crystal	space group	case	functional	remark	result	measured
NaSrNi2O6	P-6m2	-	DFT (r2SCAN)	the magnetic order is undecided	max. atomic moment 0.21 μB; magnetic polarization J 0.10 T; absolute spin polarisation at the Fermi level 100 %; energy by which FM order is favored over the best competing order 0.0 meV per magnetic atom	-
copper(II) chromate (CuCrO4)	Cmcm, #63	-	DFT (PBE)	-	formation energy -1.32 eV/atom	-
AuSm2KO5	P4/mbm, #127	spin polarization neglected	DFT (PBE)	-	theoretical density 7.55 g/cm³	-
magnesium chromate (MgCrO4)	Cmcm, #63	-	DFT (PBE)	-	magnetic moment 0.00 μ_B/atom	-
Pt2CoNb	I4/mmm, #139	-	r²SCAN+rVV10	-	volume per atom 14.6 Å³ per atom	-
FeGd2LiO6	P2_1/c, #14	-	DFT (PBE)	-	magnetic moment 0.00 μ_B/atom	-
tungsten(III) chloride (WCl3)	Pm-3m, #221	-	r²SCAN+U	-	magnetic moment 0.00 μ_B/atom	-
Sn2AuCu	P-3m1, #164	-	DFT (r2SCAN)	-	calculated bandgap energy 0.00 eV	-
RhAu2ZnO4	P2/m, #10	-	DFT (r2SCAN)	-	magnetic moment 0.00 μ_B/atom	-
Fe4LaB4	P4_2/n, #86	-	DFT (r2SCAN)	-	calculated bandgap energy 0.00 eV	-
alpha-VSr2O4	-	-	constrained RPA (on PBEsol's bands without spin)	-	constrained-RPA on-site interaction U for the frontier d manifold 3.3 eV; cRPA Hund's coupling J for the frontier d bands 0.38 eV; cRPA U/W ratio of the frontier d bands 1.44; ratio (cost of electron transfer between two ions)/(orbital broadening by hopping) 1.41	-
VUF6	R-3, #148	-	r²SCAN+U	-	magnetic moment 0.62 μ_B/atom	-
MnTeO4	I-4, #82	-	r²SCAN+U	-	volume per atom 23.1 Å³ per atom	-
NiCdO3	R-3, #148	-	DFT (r2SCAN)	-	incompressibility 175 GPa	-
NiLi2N	P6/mmm, #191	-	DFT (r2SCAN)	-	volume per atom 10.7 Å³ per atom	-
Pt3Ca2O8	R-3m, #166	-	hybrid DFT (HSE06)	-	calculated bandgap energy 2.92 eV	-
In2TeS	R3m, #160	-	r²SCAN+rVV10	-	G 14 GPa; Young modulus 36 GPa	-
Al4IrEuSi2	P4/mmm, #123	-	DFT (r2SCAN)	-	incompressibility 103 GPa	-
germanium tetraiodide (GeI4)	I-43m, #217	-	rev-vdW-DF2	-	magnetic moment 0.00 μ_B/atom	-
lead metasilicate (PbSiO3)	Pnma, #62	-	DFT (r2SCAN)	-	theoretical density 6.17 g/cm³; cohesive energy per atom 5.55 eV/atom	PbSiO3 (phase not stated): density = 6.49 g/cm³ (298 K)
orthorhombic cesium lead bromide	Pnma, #62	-	DD-RSH-CAM with spin-orbit coupling	-	calculated DD-RSH-CAM minimum direct gap minus fundamental gap 0.00 eV	-
VFeSbO6	P4_2nm, #102	-	r²SCAN+U	-	theoretical density 5.63 g/cm³; decomposition energy (negative if stable) -3 meV per atom	-
RbLa2AgSe4	R-3m	-	r²SCAN+rVV10	-	formation energy -1.77 eV/atom	-
vanadium(III) fluoride (VF3)	Fd-3m, #227	-	a test of r²SCAN+U's magnetic order (no splitting calculated)	-	mean AM spin splitting at the HSE06 level 0.000 eV	-